According to GGA-PBEsol, a H monomer on Ir(110) has a d_min(adatom–Ir) at the lowest-energy adsorption site of 1.78 Å, a perpendicular height over the clean surface's highest atom, in the most favorable site of 1.16 Å, a Bader charge at the preferred adsorption site of -0.11 e and a magnitude of the Hirshfeld atomic spin population N↑ − N↓ of the adatom at the minimum-energy site of 0.00 μB.